DFT results

When MgBe₂(PO₄)₂ (P3̄1c, #163) is calculated with r²SCAN, the net magnetic moment μ is 0.0 μB per atom. When Ag₆Re₂O₈TeSe (P2₁, #4) is calculated with HSEsol, the computed band gap is 1.9 eV. When CoSc₂SbI₂ (P3m1, #156) is calculated with r²SCAN+rVV10, the atomic volume is 27 Å^3/atom. We ran PBEsol on Sc₂Pt₂In (P4₂/mnm, #136) and found that its net magnetic moment μ is 0.0 μB per atom.